Simulation summary

A (1 0 0) slab of Ba₃SiCl₂ (Immm, orthorhombic) (film thickness 4.7 Å) was studied in HSE06, where its valence band maximum below the vacuum level equals 2.2 eV.
Within HSE03, a (1 1 0) slab of Mg₂CdN₂ (magnesium cadmium nitride) (I4/mmm, tetragonal) (film thickness 4.4 Å) (remark: doubtful: this k-mesh is coarse for a metal) is found to have a valence band maximum below the vacuum level of 4.6 eV.
Within r²SCAN+rVV10, a nanosheet of AlOCl (Pca2₁, orthorhombic) (1L) is found to have a valence band maximum below the vacuum level of 8.5 eV.
Within HISS, a (1 0 0) slab of ordered YSc₁.₅Ga₀.₅N₃ (C2/m, monoclinic) (film thickness 13.7 Å) is found to have a valence band maximum below the vacuum level of 3.8 eV.
A S substitutional on Se (S_Se) in a sheet of CrSeBr (1 out of 12) was studied in PBEsol, where its valence band maximum below the vacuum level equals 5.7 eV.
Within PBEsol, a (1 0 0) slab of In₂AlAs₃ (indium aluminum arsenide) (C2, monoclinic) (film thickness 18.9 Å) is found to have a valence band maximum below the vacuum level of 5.0 eV.
A (0 0 1) slab of ScIrO₄ (scandium iridium oxide) (P2₁/c, monoclinic) (film thickness 7.0 Å) was studied in HISS, where its valence band maximum below the vacuum level equals 7.0 eV.
Within BLYP, the (110) surface of CuInS2 (Pnma) (9.2 Å film) is found to have a valence band maximum below the vacuum level of 5.3 eV. In the lab, CuInS2 (I-42d) shows an ionisation energy of 5.05 eV.
A (1 0 0) slab of ZnTe (zinc telluride) (Pmmn, orthorhombic) (film thickness 8.6 Å) was studied in HSEsol, where its valence band maximum below the vacuum level equals 6.0 eV. Experiment gives ZnTe (F-43m) an ionisation energy of 5.79 eV.
A (0 1 0) slab of TlCNS (Pbcm, orthorhombic) (film thickness 13.3 Å) was studied in HSE06, where its valence band maximum below the vacuum level equals 6.2 eV.
Within PBEsol, a (11-20) slab of SrZn₂F₆ (strontium zinc fluoride) (P-31m, trigonal) (film thickness 5.3 Å) is found to have a valence band maximum below the vacuum level of 8.0 eV.
Within HSE12s, a (1 0 0) slab of BaO₄ (barium oxide) (C2/c, monoclinic) (film thickness 4.9 Å) (remark: doubtful: this k-mesh is coarse for a metal) is found to have a valence band maximum below the vacuum level of 5.2 eV.